## Cs2CoS2F in P-3m1, neutral Co interstitial, 24-atom cell
BLYP results
remark: doubtful: the moment doesn't fit the electron count, so bands are partly filled on this k-mesh
calculated HOMO-LUMO gap: 0.000 eV